GGA-PBEsol gives the neutral Li interstitial in HfTi2O6 (space group P1) (periodic cell with 36 atoms) a net spin magnetic moment per cell of 1 Bohr magnetons and a maximum site-projected spin moment of 0.241 Bohr magnetons.